Q: What does r2SCAN+rVV10 give for Na2BaSnTe4 [#121]?
A: The computed least direct gap with spin-orbit coupling is 0.75 eV.

Task: estimate the r2SCAN+rVV10 result for Sr2ZnBiSb [#36].
Answer: computed least direct gap with spin-orbit coupling 0.16 eV

Task: estimate the r2SCAN+rVV10 result for SrAgTeI [#166].
Answer: computed least direct gap with spin-orbit coupling 1.99 eV

Q: What does r²SCAN give for AgPtO2 [#10]?
A: The computed least direct gap with spin-orbit coupling is 0.99 eV.